First-principles data

protonolysis reaction InH2(CH3)(g) + H2(g) → InH3(g) + CH4(g)
functional: transition-state theory with Eckart tunneling on PBE0-D3(BJ)//ωB97X-D3(BJ)
remark: the same calculation in ωB97M-V missed its lab check on rates
log₁₀ of the rate coefficient in cm³ molecule⁻¹ s⁻¹ at 100 °C in the high-pressure limit: -29.6
log₁₀ of the rate coefficient in cm³ molecule⁻¹ s⁻¹ at 200 °C in the high-pressure limit: -26.2
log₁₀ of the rate coefficient in cm³ molecule⁻¹ s⁻¹ at 300 °C in the high-pressure limit: -23.8
log₁₀ of the rate coefficient in cm³ molecule⁻¹ s⁻¹ at 400 °C in the high-pressure limit: -22.1